Compound	Space group	System	Functional	Remark	Result
otherwise H-covered Si(001)-2×1 whose top layer is Ge	-	band of the antisymmetric Si-H stretch of SiH2 bonded to two Ge (one mode per cell) at the reacting site before the step SiH2* → Si* + H2(g) (bridging the two atoms of one dimer (Ge and Ge)), 2.4 nm² cell	r2SCAN+rVV10	not checked against measurements	infrared intensity (per cell, field normal to the surface) 0.0 km/mol
amorphous InGaZnO$_4$ with a surface OH density of 6.9 nm⁻²	-	band of the rock of SiH2 bonded to two O (mixed with the skeletal bend at SiH2 bonded to two O; one mode per cell) at the reacting site after the step O-H* + O-SiH3* → (O)2SiH2* + H2 (earlier: SiH3(NiPr2) binds at O-H and loses NiPr2 as HNiPr2), 1.2 nm² cell	PBEsol	not checked against measurements; one small patch, and a learned potential made the glass; the product may have lower forms	infrared intensity (per cell, field normal to the surface) 25 km/mol
P on Si's site with added H near the interface of nitrided SiO2 on the polar faces of 4H-SiC	-	3.3 Å into the 4H-SiC from interface 1, the Si face, (0001), of 4H-SiC against nitrided SiO2	TASK	one site in one model; the passivant doesn't stay bonded at the defect; the same calculation in HSE06 missed its lab check	transition level above valence band of 4H-SiC (+1/0) 1.24 eV
reaction Rh(CH2CHCH2)(CO)2* → Rh(CO)2* + CH2CHCH2* on Si-terminated MnP-type RhSi(011) (axes b < a < c) precovered with 20.2 Rh per nm²	-	1.58 nm² cell	harmonic transition-state theory on r2SCAN+rVV10//rev-vdW-DF2	the same calculation in rev-vdW-DF2 missed its lab check on clean surfaces' barriers; the surface itself rearranges; may be too fast, as any rise to the separated fragments isn't counted	log10 of the reaction probability per collision from the gas (300 °C) 0.0
bare W(110) surface	-	surface W atom (bonded to H and 10 W; level with the adsorbate-free surface's top heavy atom; one of 2 alike) beside the adsorbed product of the step AlHMe2 → AlMe2* + H*, coverage 0.88 per nm²	RPBE ΔSCF on r2SCAN+rVV10 geometries	its lab check passed, but had no case like this; the product may have lower forms	core-level W 4f7/2 binding energy (from the Fermi level, calibrated to one measured line) 31.21 eV; core-level W 4f7/2 binding-energy shift (relative to the substrate's own line) -0.19 eV
amorphous Ga2O3	-	O atom (bonded to 3 Ga; 3.04 Å from the defect) at interstitial H (charge +1; as a hydroxyl; nearest metals Ga at 2.3 Å, Ga at 2.4 Å, Ga at 2.7 Å, Ga at 2.7 Å and Ga at 3.0 Å)	LAK on r2SCAN geometries	such values missed their lab check; a learned potential made the glass	quadrupole coupling C_Q of ¹⁷O 2.97 MHz
XeF$_2$ adsorbed on the bare (111) facet of Pd	-	coverage 0.95 per nm², reacted: split into Xe (on Pd) and 2 × F (on Pd), 2 Xe-F bonds opened	vdW-DF2	the same calculation in r2SCAN+rVV10 missed its lab check; other products may be lower	reactive adsorption energy from the gas (negative if exothermic) -3.30 eV
Re	P6$_3$/mmc	freestanding 0.67-nm-thick (0001)-oriented thin film, 3 atomic layers, 300 K, current along [1-100]	PBEsol + non-self-consistent spin-orbit coupling on rescaled r2SCAN geometries	not checked against measurements	ballistic conductance per width 14.6 G₀/nm; ballistic conductance per cross-sectional area 1.69 ×10¹⁵ S/m²; ratio to the bulk's ballistic conductance per area 1.74; ratio to the bulk's conductivity (at the same constant relaxation time) 1.75